Simulation summary

Hf<sub>0.5</sub>Zr<sub>0.5</sub>O<sub>2</sub> in the tetragonal P42/nmc phase with 3.12% anion-site N substitution and compensating vacancies on 1.56% of the O sites (clamped to the polar phase's (111) plane at 0% biaxial strain, in its own lowest orientation, one quasi-random Hf16Zr16O61N2 cell) was studied in r2SCAN (remark: not checked against measurements; the tetragonal cell has distorted in this method), where its shortest pseudocubic lattice parameter equals 5.091 Å, its median of the three pseudocubic lattice parameters equals 5.109 Å and its longest edge of the pseudocubic cell equals 5.196 Å.